With r²SCAN with HSE06 band edges, we obtain for Au on Ge's site in zinc-blende GeSi in F-43m (remark: unreliable, as a larger cell changes the relaxation energy greatly) a mean phonon energy (hole capture at charge -1) of 34 meV.

With ωB97M-V//ωB97X-D3(BJ), we obtain for the electron-impact fragmentation of HfCl2I gas into the cation HfCl2⁺ and the atomic anion I⁻ (remark: not checked against measurements) a thermochemical threshold energy at 0 K of 8.16 eV.